{"compound": "orthorhombic InSb₃S₆", "space_group": "Cmc2₁", "method": "rVV10", "theoretical band gap [eV]": 1.2}
{"compound": "YRhZn", "space_group": "P31m", "system": "neutral Zn-on-Y antisite, 27-atom cell", "method": "HISS", "density of states within about 0.4 eV of the Fermi level [states/eV per atom]": 0.377}
{"compound": "CsRb4F5", "space_group": "C2/m", "system": "(100) surface, 11.6 Å film", "method": "r²SCAN", "ionization potential [eV]": 5.5}
{"compound": "orthorhombic Y₂ScNiCu₂Al₃", "space_group": "Amm2", "system": "neutral aluminum interstitial, cell size N_atoms = 36", "method": "r²SCAN+rVV10+SOC", "density of states within about 0.4 eV of the Fermi level [states/eV per atom]": 0.571}
{"compound": "orthorhombic Ag₂SiTe₃", "space_group": "Cmc2₁", "system": "(010) face, 3.8-Å-thick slab", "method": "r²SCAN", "electron affinity [eV]": 3.8}
{"compound": "triclinic ordered In₀.₅Ga₀.₅S₀.₁₂₅Se₀.₈₇₅", "space_group": "P1", "system": "neutral sulfur-on-selenium antisite (site 1 of 7), cell size N_atoms = 32", "method": "LC-ωPBE", "theoretical widest gap near the Fermi level [eV]": 5.871, "theoretical gap between filled and empty levels [eV]": 5.871}
{"compound": "monoclinic Cs₂TaBr₂I₄", "space_group": "C2/m", "method": "SevenNet-l3i5 (machine-learned potential)", "shear modulus (Hill average) [GPa]": 3.30, "Young's modulus (Hill average) [GPa]": 8.72, "elastic constant C11 [GPa]": 12.69, "elastic constant C12 [GPa]": 4.77, "elastic constant C13 [GPa]": 6.81, "elastic constant C33 [GPa]": 11.88}
{"compound": "hexagonal Y₁₀Sn₃As₃", "space_group": "P-62m", "system": "neutral hydrogen interstitial, supercell size: 32 atoms, reference: pure elements", "method": "PBEsol", "defect formation energy [eV]": -0.8}
{"compound": "cubic ZrAg₃S₄", "space_group": "P-43m", "method": "MVS", "density of states within about 0.4 eV of the Fermi level [states/eV per atom]": 0.703}
{"compound": "Rb₂LiCrI₆", "system": "(10-10)-oriented slab, ≈14-Å-thick layer with the outermost I substituted by Cl, indices in the ordered crystal's lattice basis", "method": "PBEsol", "net moment [μB per atom]": 0.3}
{"compound": "cubic Ba₂RuIrGa₆", "space_group": "Fm-3m", "system": "tin substitutional on gallium, 1-in-24 replacement", "method": "PBEsol", "lattice constant a [Å]": 9.622, "mean distance from the doped site to its 2 nearest neighbours [Å]": 2.672, "change in volume per atom [%]": 0.265}
{"compound": "monoclinic ordered Ge₀.₅Si₀.₅O₂", "space_group": "Pc", "system": "(010) face, 14.2-Å-thick slab", "method": "HSE06@PBE", "theoretical band gap [eV]": 4.9}